DFT results

Compound, Symmetry, Case, Method, Remark, Result
"Zn-substituted BAs (F-43m, B-site dopant fraction 6.25%, dopant concentration 2.3×10²¹ cm⁻³)", -, "periodically repeated neutral dopants, lattice constants fixed at the undoped r2SCAN values, no SOC", HSE06 on r²SCAN geometries, this method missed its lab check, "theoretical bandgap shift upon doping, measured between the host-like band edges -0.320 eV"
reaction of BBr3 with (CH3)3CNH2 to form BBr2NHC(CH3)3 and HBr in the gas phase, -, -, ωB97X-D3(BJ), -, R_B–Br (reacting bond in reactant 1) 1.89 Å; BO_Mayer(B–Br) of the reacting bond in reactant 1 1.38; B partial charge in the first reactant (Hirshfeld scheme) 0.09 e; d(H–N) of the reacting bond in the second reactant 1.02 Å; Mayer bond index for the H-N bond that reacts in the second reactant 0.99
In2O3 in the amorphous state, -, "In atom (bonded to 6 O at 2.12 to 2.26 Å), quenched structure 5, no defects", LAK on r²SCAN geometries, "such values missed their lab check, which had only other elements; a learned potential made the glass", ¹¹⁵In NMR quadrupolar coupling parameter C_Q 189 MHz
amorphous indium gallium zinc oxide with an atomic ratio of In:Ga:Zn = 2:1:3, -, "Zn atom (bonded to 4 O; 2.80 Å from the defect) at interstitial H (charge -1; as H on metal; nearest metals Zn at 1.6 Å, Zn at 1.7 Å, Zn at 2.8 Å, Zn at 2.8 Å and Ga at 3.0 Å)", r2SCAN meta-GGA, such values missed their lab check; a learned potential made the glass; usually not the lowest form at this charge, ⁶⁷Zn NQCC (C_Q) 23.8 MHz; asymmetry parameter η of the electric field gradient tensor 0.84
Ge(111) with a monolayer of H (one on each outermost Ge atom), -, "etch step (*Ge)2GeF2 → the surface without it + GeF2(g) (GeF2 leaving; once the site has reacted with 1 HF), computational cell spanning 1.25 nm² in the surface plane", r²SCAN+rVV10, the saddle covers only part of the step; the saddle may be that of another motion; so low a frequency is only rough, lower bound on the wavenumber of the unstable (imaginary) mode at the TS 36 cm⁻¹
α-cristobalite SiO2(101) slab with 4.9 single Si–OH groups per square nanometer of surface, -, "reaction O-La(C5H5)2* + H2O → O-La(C5H5)(OH)* + CpH (co-reactant's ligand exchange; following O-H* + LaCp3 → O-La(C5H5)2* + CpH; the grafted La is bonded to two O and two OH of the surface), calculated in a cell of 1.63 square nanometers", r²SCAN+rVV10, -, "ZPE(TS) − ZPE(adsorbed reactants) -0.19 eV; ΔZPE‡ relative to the separated reactants -0.07 eV; zero-point energy correction to the adsorption energy before reaction 0.12 eV; ΔE_ZPE of reaction, separated products minus separated reactants 0.02 eV"
pristine Si(001)(2×1), -, "band of the Ge-Si stretch of SiH bonded to two Cl and Ge (one mode per cell) at the reacting site after the step SiH2Cl2(g) → SiHCl2* + H* (at neighbouring atoms of two dimers in one row (bare Ge and bare Ge)), cell covering 2.4 square nanometres", DFT (PBEsol), the product may have lower forms, vibrational frequency in the harmonic approximation 341 cm⁻¹
monoclinic ZrO2, -, "titanium–gallium complex (TiZr–GaZr), charge 0, spin 1/2, about C1 symmetry, nucleus: Zr with 7 O at 2.05 to 2.23 Å, 2.15 Å from the atom with the most spin", DD-PBE0 on HSE06 geometries, "hardly checked against measurements for such a metal; a lower, rearranged state exists; the isotropic part is numerically unsure by about 3 MHz; the isotropic part lacks core polarization", isotropic hyperfine parameter a for zirconium-91 10.7 MHz
bare Ge(001)-2×1 surface, -, "reaction Bi (second layer) + Ge (top layer) → Bi (top layer) + Ge (second layer) (direct exchange between the top two layers; the two bonded atoms swap places directly, with no adatom or vacancy to help), cell cross-section 2.56 nm² parallel to the surface", rev-vdW-DF2//r²SCAN+rVV10, "not checked against measurements; its electronic state is in doubt; may be too high, as neighbouring dimers tilt alike at a saddle", activation energy 0.58 eV; barrier for the reverse reaction 1.42 eV
m-HfO2, -, "silicon–niobium complex (SiHf–NbHf), charge 0, spin 1/2, about C1 symmetry, nucleus: O with 3 Hf at 2.11 to 2.24 Å and 1 Nb at 2.21 Å, 2.21 Å from the atom with the most spin", r²SCAN on HSE06 geometries, -, ¹⁷O quadrupole coupling constant -1.17 MHz; net unpaired spin inside the atomic Voronoi polyhedron 0.033 electrons
bare W(110) slab, -, "C atom (bonded to H and 2 C, and to 3 W of the surface; one of 2 alike) of intact adsorbed MgCp2, coverage 0.88 × 10¹⁴ cm⁻²", PBEsol ΔSCF on r²SCAN+rVV10 geometries, "its lab check passed, but had no case like this; partly dissociated, with a bond stretched by over 18%", C 1s core-level binding energy relative to E_F (calibrated against one experimental peak) 284.86 eV
"HBr-adsorbed GaAs(110) (surface density 0.7 HBr nm⁻², no preadsorbed species)", -, simulation cell with a 1.35 nm² cross-section parallel to the surface, HSE06//r²SCAN+rVV10, r2SCAN+rVV10 missed its lab check on level shifts, "valence band edge of the top half of the slab, referenced to the vacuum level -5.59 eV; LUMO level of the upper half of the slab relative to vacuum -4.11 eV"
one F atom on suspended monolayer hexagonal BN with a 21.8° tilt boundary composed of pentagon and heptagon rings that has N–N bonds, -, "final site on arrival from the upper side of the relaxed defect, whose faces are inequivalent", r²SCAN+rVV10, -, maximum guest harmonic frequency in the rigid-sheet approximation 607 cm⁻¹; frozen-sheet ν̃_harm of the 2nd highest guest mode 268 cm⁻¹; harmonic wavenumber ν̃ of the 3rd highest guest mode (rigid sheet) 253 cm⁻¹
short-circuited Pt(001)/BaTiO3(001)/Pt(001) capacitor with a tetragonal P4mm film, -, "17 cation planes thick, ending in TiO2, fcc Pt strained to fit the film, abrupt single-domain model, with Hf in place of all the outermost cations at its top interface, polarized toward the top interface, reached by spontaneous reversal from the opposite polarity", TASK on r²SCAN+rVV10 geometries, the same calculation in HSE06 missed its lab check, Φ_n (P pointing away from the interface) 0.54 eV; electron Schottky barrier height with polarization pointing toward the interface 0.78 eV; hole barrier height for polarization directed away from the interface 2.09 eV; Φ_p (P pointing toward the interface) 1.85 eV
the reaction H2O* → OH* + H* on Ru(0001) precovered with 1.9 (Cp) per nm², -, 1.59 nm² cell, rev-vdW-DF2, this method missed its lab check on clean surfaces' barriers; any barrier to entering the layer is left out, "E_a,app (from the gas-phase reactant) 0.11 eV"
bare Cu(100), -, "surface Cu atom (bonded to 8 Cu, and to I of the adsorbate; 0.1 Å above the adsorbate-free surface's top heavy atom; one of 6 alike) beside reacted SiH2I2 (split into SiH2 (on Cu) and 2 × I (on Cu)), coverage 0.99 per nm²", RPBE ΔSCF on r²SCAN+rVV10 geometries, "its lab check passed, but had no case like this; other products may be lower", Cu 2p3/2 core-level binding energy relative to E_F (calibrated against one experimental peak) 932.58 eV; copper 2p3/2 core-electron binding energy shift (ΔCEBE) from the same level in the substrate -0.23 eV
amorphous Ga-Zn-O with Ga:Zn = 1:5, -, "O atom (bonded to 1 Ga and 2 Zn; 2.62 Å from the defect) at an O vacancy (charge 0; the missing O was bonded to 1 Ga and 3 Zn; nearest metals Ga at 1.5 Å, Zn at 1.6 Å, Zn at 2.7 Å, Zn at 2.8 Å and Zn at 3.1 Å)", r2SCAN meta-GGA, not checked against measurements; a learned potential made the glass; with the core hole its sign may differ, "O 1s binding energy shift without final-state effects, relative to the O average in the defect-free film -0.33 eV; initial-state oxygen 1s core-electron binding energy minus that of the same atom without the defect -0.10 eV"
third transition state in the aqueous cleavage of the B-N bond of B(NH2)(OH)-NHB(NH2)2 (a cluster model of boron nitride) by water (helped by H3PO4), -, "3 further explicit waters, etchant at 1 mol/L, associative path; at this point: H transfer", B3LYP-D4/C-PCM, -, B-N bond distance (bond to the leaving group) 1.572 Å; magnitude of the unstable-mode frequency 1067 cm⁻¹
HfZrO4, Pc, "yttrium–fluorine complex (YZr–FO), polar orthorhombic phase, Hf and Zr in alternate (001) planes, charge +1, spin 1/2, on the O site with 1 Hf and 2 Zr at a mean 2.11 Å, about C1 symmetry, nucleus: Hf with 7 O at 2.04 to 2.22 Å, 2.17 Å from the atom with the most spin", PBEsol on HSE06 geometries, "a lower, rearranged state exists", net unpaired spin inside the atomic Voronoi polyhedron -0.011 electrons
"4H-polytype SiC(000-1) with a single H on each top C atom, after it has adsorbed 1.0 HF per nm²", -, "reaction HF(g) → HF(surface, split or whole), simulation cell with a 0.98 nm² cross-section parallel to the surface", HSE06//r²SCAN+rVV10, "r2SCAN+rVV10 missed its lab check on metals; a rebuilt layer, which a real surface needn't reach; on the hexagonally stacked one of this polytype's two terraces", mean reaction energy between zero coverage and this coverage -0.67 eV
"O-site vacancy in amorphous quaternary In–Ga–Sn–O, In:Ga:Sn = 1:1:1", -, site average, DD-PBE0, a learned potential made the glass; not checked against measurements, "lowest single-step vacancy migration energy, charge state +2 0.79 eV"
Ga2O3 in the amorphous state, -, "O atom (neighbours Ga at 1.82 Å (which has 4 O), Ga at 1.88 Å (5 O), Ga at 1.93 Å (4 O); 2.4 Å from the defect) at an O vacancy holding one H (charge -1; as H on metal; the missing O was bonded to 3 Ga; nearest metals Ga at 1.4 Å, Ga at 1.5 Å, Ga at 2.6 Å, Ga at 2.8 Å and Ga at 3.4 Å)", LAK ΔSCF on r²SCAN geometries, "not checked against measurements; a learned potential made the glass; the structure isn't a minimum in HSE06; metals trap two of the electrons; without the cell's charged background, about 0.2 eV higher per unit of positive charge", O 1s core-level binding energy shift relative to the O average in the defect-free film -0.08 eV
Sn segregant at the coincidence interface between Ir(111) and β-Si3N4(0001), -, "most compressed Ir site substituted (one solute per 1.60 nm²), 25:3 commensurate cells, misorientation 30°, Si3N4 strains 3.2% and 3.2%", r2SCAN meta-GGA, "not checked against measurements; an idealized interface, with no sites tried inside the Si3N4", segregation energy relative to a substitutional site in bulk Ir (negative = favorable segregation) 0.83 eV
Ti on the Mo site at the coincidence interface between tetragonal MoSi2(110) and Ta-terminated TaN(0001) in the WC structure, -, "solute coverage 1 atom per 0.71 nm², 4:9 coincidence cell, 0.1° rotation, TaN strained 2.8% and 2.5%", RPBE, "not checked against measurements; an idealized interface, with no sites tried inside the TaN", solute segregation energy to the energetically preferred site from a substitutional site in bulk MoSi2 (negative if bound) -0.41 eV
diffusion of subsurface N toward the Si-terminated tetragonal WSi2(112) surface, -, "nitrogen overlayer of 9.7 atoms/nm² (8 per cell), most loosely bound atom migrating from its most stable interstitial site in the top 2.15 Å to its most stable adsorption site, others left adsorbed", rev-vdW-DF2 + harmonic transition-state theory, "not checked against measurements; the layer reconstructs the surface, and other reconstructions may be lower; the highest saddle may be that of a move along the surface", log10 k (k in s⁻¹) at 200 °C 1.3; log10 k (k in s⁻¹) at 300 °C 3.4; log10 k (k in s⁻¹) at 400 °C 4.9
alpha-Al2O3, -, "magnesium–lanthanum complex (MgAl–LaAl), minimum-energy configuration at every charge state", r2SCAN meta-GGA, the supercell may bias an open shell's anisotropy; not checked against measurements, "rate of change of formation energy with (001) in-plane biaxial tensile strain at charge 0 -669 meV/%; strain derivative of the defect formation energy for uniaxial stress along [100] (tensile strain positive), charge state 0, minimum over defect orientations -269 meV/%; strain derivative of the defect formation energy for uniaxial stress along [100] (tensile strain positive), charge state 0, maximum over defect orientations -210 meV/%"
"P42/nmc tetragonal HfO2, Y on 12.5% of cation sites, compensating O vacancies on 3.12% of O sites", -, "in-plane cell vectors of the polar phase's (001) plane scaled by -2% biaxial strain, own orientation of lowest energy, one special quasi-random Hf28Y4O62 cell", DFT (PBEsol), "not checked against measurements; the tetragonal cell is distorted, and is tetragonal only on average", mean high-frequency relative permittivity 5.03
"TS2 of the aqueous Ga(NH2)2(NH3)-NHGa(NH2)2(NH3) + F⁻ reaction (Ga–N cleavage, cluster model of GaN)", -, "3 further explicit waters, etchant at 1 mol/L, a path on which the metal first binds the new group; at this point: Ga-N breaks", ωB97M-V/SMD//B3LYP-D4, -, Wiberg bond index of the Ga–N bond to the leaving group 0.12; partial charge on the central Ga from IAO population analysis 1.21 e; leaving N atom charge (IAO) -0.99 e
GaSb (F-43m) with B on 3.12% of the Ga sites (5.5×10²⁰ cm⁻³), -, "periodic array of neutral dopants, at the undoped r2SCAN+rVV10 lattice, no spin-orbit coupling", LAK on r²SCAN geometries, not checked against measurements, host-band free-carrier density normalised to the dopant density 0.00
amorphous indium gallium zinc oxide with an atomic ratio of In:Ga:Zn = 2:3:1, -, "Ga atom (neighbours O at 1.82, 1.83, 1.85 and 1.93 Å; nearest metal In at 3.03 Å; 2.91 Å from the defect) at interstitial H (charge +1; as a hydroxyl; nearest metals Ga at 2.4 Å, Ga at 2.5 Å, Ga at 2.9 Å, Ga at 2.9 Å and In at 3.4 Å)", HSE06 ΔSCF on r²SCAN geometries, "not checked against measurements; a learned potential made the glass; without the cell's charged background, about 0.2 eV higher per unit of positive charge", Ga 2p core-level binding energy shift relative to the Ga average in the defect-free film 0.15 eV
"hydrogen-covered (100) face of Si0.5Ge0.5 (2×1 phase, one H bound to each dimer atom)", -, "band of the antisymmetric C-H stretch of CH3 bonded to N (the lower in wavenumber of 2 such; 5 modes per cell) at the reacting site after the step Si-H* + Hf(NEtMe)4 → Si-Hf(NEtMe)3* + HNEtMe, cell covering 1.2 square nanometres", r²SCAN+rVV10, not checked against measurements; one random arrangement of the alloy; the product may have lower forms, IR intensity per cell from the dynamic dipole normal to the surface 31 km/mol
"AlN(0001) at θ(F) = 0.75 ML with respect to top-layer Al, with 1.0 × 10¹⁴ HF cm⁻² adsorbed", -, simulation cell with a 1.00 nm² cross-section parallel to the surface, r²SCAN+rVV10, "a rebuilt layer, which a real surface needn't reach; the polar slab has an unscreened field", mean Bader charge of added H bonded to 1 F 0.75 e; average H–F bond length of added H bonded to 1 F 1.096 Å